Relaxed structures from a DFT study of H at the coincidence interface of Cu(111) with Mo(110)

They can include metastable forms and reference structures, such as a clean host or a free molecule. Learned potentials proposed many of the starting structures, and made any amorphous part.

A slab (Cu120HMo64), relaxed in r2SCAN with the first 36 atoms held:
185
Lattice="0 8.7579 0 -12.641 0 0 0 0 32.21" pbc="T T F"
Mo -4.735 0.002 13.129
Mo -11.056 0.123 13.102
Mo -7.895 0.065 13.141
Mo -1.576 0.065 13.141
Mo -6.315 2.21 13.139
Mo -3.156 2.21 13.139
Mo -12.635 2.297 13.116
Mo -9.477 2.297 13.116
Mo -7.895 4.444 13.141
Mo -4.735 4.381 13.129
Mo -1.576 4.444 13.141
Mo -11.056 4.502 13.102
Mo -6.315 6.589 13.139
Mo -3.156 6.589 13.139
Mo -12.635 6.676 13.116
Mo -9.477 6.676 13.116
Cu -11.056 3.079 15.319
Cu -11.056 7.458 15.319
Cu -12.337 0.943 15.353
Cu -9.775 0.943 15.353
Cu -7.267 1.236 15.44
Cu -2.204 1.236 15.44
Cu -4.735 1.408 15.365
Cu -8.517 3.266 15.421
Cu -0.954 3.266 15.421
Cu -6.01 3.55 15.396
Cu -3.46 3.55 15.396
Cu -12.337 5.322 15.353
Cu -9.775 5.322 15.353
Cu -7.267 5.615 15.44
Cu -2.204 5.615 15.44
Cu -4.735 5.787 15.365
Cu -8.517 7.645 15.421
Cu -0.954 7.645 15.421
Cu -6.01 7.929 15.396
Cu -3.46 7.929 15.396
Mo -12.637 0.074 6.493
Mo -9.474 0.074 6.493
Mo -6.316 0.059 6.5
Mo -3.156 0.059 6.5
Mo -4.736 2.245 6.501
Mo -11.056 2.266 6.492
Mo -7.895 2.256 6.497
Mo -1.577 2.256 6.497
Mo -6.316 4.438 6.5
Mo -3.156 4.438 6.499
Mo -12.638 4.453 6.493
Mo -9.474 4.453 6.493
Mo -11.056 6.645 6.492
Mo -7.895 6.635 6.497
Mo -4.736 6.624 6.502
Mo -1.577 6.635 6.497
Mo -11.057 0.077 8.648
Mo -11.057 4.456 8.647
Mo -7.895 0.066 8.655
Mo -4.735 0.055 8.659
Mo -1.576 0.066 8.655
Mo -6.315 2.248 8.658
Mo -3.156 2.248 8.658
Mo -12.637 2.263 8.65
Mo -9.476 2.263 8.65
Mo -7.895 4.445 8.655
Mo -4.735 4.435 8.659
Mo -1.576 4.445 8.655
Mo -12.637 6.642 8.65
Mo -9.475 6.642 8.65
Mo -6.315 6.627 8.659
Mo -3.156 6.627 8.659
Mo -6.316 0.047 10.911
Mo -3.155 0.047 10.911
Mo -12.637 0.084 10.9
Mo -9.475 0.084 10.899
Mo -4.736 2.228 10.911
Mo -11.056 2.282 10.895
Mo -7.895 2.255 10.908
Mo -1.576 2.255 10.908
Mo -6.315 4.426 10.911
Mo -3.156 4.426 10.912
Mo -12.638 4.463 10.899
Mo -9.474 4.463 10.899
Mo -7.894 6.634 10.908
Mo -4.735 6.607 10.911
Mo -1.577 6.634 10.908
Mo -11.056 6.66 10.895
Cu -11.055 0.358 17.433
Cu -12.324 2.562 17.446
Cu -9.787 2.563 17.446
Cu -11.056 4.737 17.434
Cu -12.326 6.942 17.447
Cu -9.785 6.943 17.447
Cu -8.51 0.42 17.475
Cu -0.959 0.419 17.475
Cu -5.981 0.512 17.493
Cu -3.487 0.511 17.493
Cu -7.238 2.665 17.5
Cu -4.734 2.715 17.485
Cu -2.23 2.663 17.5
Cu -8.51 4.8 17.477
Cu -0.959 4.798 17.476
Cu -5.981 4.89 17.494
Cu -3.487 4.889 17.494
Cu -7.238 7.043 17.499
Cu -2.231 7.042 17.5
Cu -4.734 7.092 17.484
Cu -11.055 1.867 19.507
Cu -8.521 1.896 19.53
Cu -0.948 1.894 19.529
Cu -12.324 4.062 19.513
Cu -9.786 4.064 19.514
Cu -11.055 6.247 19.502
Cu -8.519 6.274 19.534
Cu -0.95 6.271 19.533
Cu -12.323 8.443 19.511
Cu -9.787 8.444 19.512
Cu -5.991 1.924 19.561
Cu -3.478 1.923 19.56
Cu -7.255 4.104 19.553
Cu -4.735 4.119 19.566
Cu -2.215 4.102 19.552
Cu -5.99 6.301 19.562
Cu -3.479 6.3 19.562
Cu -7.253 8.483 19.551
Cu -4.735 8.494 19.561
Cu -2.216 8.481 19.55
Cu -12.321 1.156 21.58
Cu -9.789 1.156 21.582
Cu -7.264 1.177 21.609
Cu -4.736 1.18 21.622
Cu -2.207 1.175 21.606
Cu -11.055 3.342 21.573
Cu -8.521 3.353 21.605
Cu -6 3.37 21.619
Cu -3.471 3.369 21.617
Cu -0.95 3.351 21.603
Cu -12.319 5.534 21.577
Cu -9.792 5.535 21.579
Cu -7.261 5.554 21.614
Cu -4.735 5.564 21.64
Cu -2.209 5.552 21.612
Cu -11.055 7.721 21.573
Cu -8.524 7.735 21.597
Cu -5.997 7.745 21.619
Cu -3.474 7.745 21.618
Cu -0.946 7.732 21.593
Cu -11.054 0.422 23.633
Cu -0.941 0.428 23.649
Cu -12.319 2.613 23.637
Cu -9.789 2.613 23.639
Cu -11.054 4.799 23.634
Cu -0.94 4.805 23.649
Cu -12.318 6.991 23.637
Cu -9.791 6.992 23.639
Cu -8.527 0.429 23.652
Cu -6 0.434 23.667
Cu -3.469 0.434 23.666
Cu -7.245 2.611 23.69
Cu -4.734 2.627 23.669
Cu -2.223 2.61 23.689
Cu -8.527 4.806 23.651
Cu -6 4.812 23.675
Cu -3.468 4.811 23.673
Cu -7.261 7 23.666
Cu -4.734 7.025 23.704
Cu -2.207 6.999 23.662
Cu -11.052 1.879 25.676
Cu -8.529 1.884 25.695
Cu -0.934 1.883 25.692
Cu -12.312 4.069 25.682
Cu -9.792 4.069 25.685
Cu -7.265 4.078 25.706
Cu -4.731 4.103 25.704
Cu -2.198 4.077 25.703
Cu -11.052 6.257 25.677
Cu -8.532 6.257 25.694
Cu -6.002 6.274 25.714
Cu -3.461 6.274 25.712
Cu -0.931 6.257 25.69
Cu -12.309 8.448 25.682
Cu -9.795 8.449 25.684
Cu -7.285 8.446 25.695
Cu -2.178 8.446 25.691
Cu -5.997 1.889 25.764
Cu -3.467 1.888 25.764
Cu -4.731 8.463 25.77
H -4.732 1.165 26.695

A slab (Cu120HMo64), relaxed in r2SCAN with the first 36 atoms held:
185
Lattice="0 8.7579 0 -12.641 0 0 0 0 32.21" pbc="T T F"
Mo -4.735 0.002 13.129
Mo -11.056 0.123 13.102
Mo -7.895 0.065 13.141
Mo -1.576 0.065 13.141
Mo -6.315 2.21 13.139
Mo -3.156 2.21 13.139
Mo -12.635 2.297 13.116
Mo -9.477 2.297 13.116
Mo -7.895 4.444 13.141
Mo -4.735 4.381 13.129
Mo -1.576 4.444 13.141
Mo -11.056 4.502 13.102
Mo -6.315 6.589 13.139
Mo -3.156 6.589 13.139
Mo -12.635 6.676 13.116
Mo -9.477 6.676 13.116
Cu -11.056 3.079 15.319
Cu -11.056 7.458 15.319
Cu -12.337 0.943 15.353
Cu -9.775 0.943 15.353
Cu -7.267 1.236 15.44
Cu -2.204 1.236 15.44
Cu -4.735 1.408 15.365
Cu -8.517 3.266 15.421
Cu -0.954 3.266 15.421
Cu -6.01 3.55 15.396
Cu -3.46 3.55 15.396
Cu -12.337 5.322 15.353
Cu -9.775 5.322 15.353
Cu -7.267 5.615 15.44
Cu -2.204 5.615 15.44
Cu -4.735 5.787 15.365
Cu -8.517 7.645 15.421
Cu -0.954 7.645 15.421
Cu -6.01 7.929 15.396
Cu -3.46 7.929 15.396
Mo -12.638 0.073 6.494
Mo -9.475 0.073 6.494
Mo -6.316 0.058 6.5
Mo -3.157 0.058 6.5
Mo -4.736 2.245 6.501
Mo -11.056 2.265 6.492
Mo -7.895 2.255 6.497
Mo -1.577 2.255 6.497
Mo -6.316 4.437 6.5
Mo -3.156 4.437 6.5
Mo -12.638 4.452 6.493
Mo -9.475 4.452 6.494
Mo -11.056 6.644 6.492
Mo -7.895 6.634 6.497
Mo -4.736 6.623 6.501
Mo -1.577 6.634 6.497
Mo -11.057 0.076 8.648
Mo -11.057 4.455 8.648
Mo -7.895 0.066 8.656
Mo -4.735 0.055 8.659
Mo -1.577 0.066 8.656
Mo -6.315 2.247 8.659
Mo -3.156 2.248 8.659
Mo -12.637 2.263 8.65
Mo -9.476 2.263 8.65
Mo -7.895 4.444 8.656
Mo -4.735 4.434 8.659
Mo -1.577 4.445 8.655
Mo -12.637 6.642 8.65
Mo -9.476 6.641 8.65
Mo -6.315 6.626 8.659
Mo -3.156 6.626 8.659
Mo -6.316 0.046 10.911
Mo -3.155 0.047 10.911
Mo -12.638 0.084 10.9
Mo -9.475 0.084 10.899
Mo -4.736 2.228 10.911
Mo -11.056 2.281 10.895
Mo -7.895 2.255 10.908
Mo -1.576 2.255 10.908
Mo -6.316 4.425 10.912
Mo -3.155 4.426 10.911
Mo -12.637 4.463 10.9
Mo -9.474 4.463 10.899
Mo -7.895 6.634 10.908
Mo -4.736 6.606 10.911
Mo -1.576 6.634 10.908
Mo -11.056 6.66 10.895
Cu -11.056 0.358 17.432
Cu -12.325 2.562 17.449
Cu -9.786 2.565 17.446
Cu -11.056 4.737 17.433
Cu -12.325 6.942 17.447
Cu -9.785 6.942 17.447
Cu -8.511 0.42 17.476
Cu -0.958 0.419 17.478
Cu -5.981 0.513 17.494
Cu -3.487 0.511 17.494
Cu -7.238 2.666 17.501
Cu -4.734 2.715 17.485
Cu -2.231 2.664 17.499
Cu -8.511 4.799 17.477
Cu -0.959 4.798 17.478
Cu -5.981 4.89 17.495
Cu -3.487 4.89 17.495
Cu -7.238 7.043 17.5
Cu -2.231 7.042 17.5
Cu -4.734 7.092 17.484
Cu -11.052 1.868 19.507
Cu -8.522 1.895 19.53
Cu -0.951 1.892 19.533
Cu -12.321 4.064 19.51
Cu -9.787 4.066 19.515
Cu -11.054 6.248 19.505
Cu -8.519 6.273 19.533
Cu -0.949 6.272 19.531
Cu -12.321 8.444 19.514
Cu -9.788 8.445 19.512
Cu -5.991 1.925 19.563
Cu -3.477 1.923 19.56
Cu -7.254 4.105 19.557
Cu -4.735 4.117 19.566
Cu -2.217 4.101 19.555
Cu -5.991 6.301 19.563
Cu -3.479 6.301 19.563
Cu -7.254 8.482 19.552
Cu -4.734 8.494 19.562
Cu -2.216 8.48 19.552
Cu -12.319 1.157 21.579
Cu -9.787 1.154 21.588
Cu -7.266 1.177 21.607
Cu -4.732 1.182 21.621
Cu -2.212 1.171 21.616
Cu -11.054 3.343 21.576
Cu -8.523 3.354 21.601
Cu -5.998 3.369 21.626
Cu -3.476 3.366 21.627
Cu -0.945 3.354 21.594
Cu -12.319 5.534 21.579
Cu -9.789 5.538 21.582
Cu -7.261 5.557 21.621
Cu -4.736 5.561 21.635
Cu -2.209 5.554 21.61
Cu -11.054 7.722 21.577
Cu -8.525 7.734 21.599
Cu -5.999 7.743 21.618
Cu -3.474 7.747 21.624
Cu -0.944 7.733 21.595
Cu -11.054 0.423 23.636
Cu -5.999 0.435 23.645
Cu -0.94 0.428 23.65
Cu -12.317 2.614 23.639
Cu -9.79 2.612 23.642
Cu -11.053 4.802 23.636
Cu -12.318 6.992 23.641
Cu -9.79 6.993 23.642
Cu -8.514 0.425 23.67
Cu -3.482 0.432 23.692
Cu -7.255 2.612 23.682
Cu -4.742 2.615 23.695
Cu -2.206 2.621 23.665
Cu -8.527 4.806 23.652
Cu -5.998 4.814 23.677
Cu -3.469 4.813 23.673
Cu -0.941 4.808 23.651
Cu -7.258 7.012 23.684
Cu -4.738 7.015 23.696
Cu -2.205 7.002 23.665
Cu -11.056 1.881 25.682
Cu -8.552 1.897 25.696
Cu -3.44 1.903 25.714
Cu -0.93 1.885 25.693
Cu -12.313 4.073 25.683
Cu -9.793 4.078 25.686
Cu -7.264 4.072 25.705
Cu -4.731 4.075 25.715
Cu -2.196 4.084 25.705
Cu -5.998 6.244 25.717
Cu -11.053 6.261 25.681
Cu -8.528 6.265 25.695
Cu -3.464 6.271 25.711
Cu -0.933 6.265 25.694
Cu -9.788 8.449 25.685
Cu -12.313 8.45 25.682
Cu -2.2 8.455 25.703
Cu -5.998 1.879 25.766
Cu -7.257 8.461 25.76
Cu -4.739 8.464 25.768
H -5.999 0.425 26.707
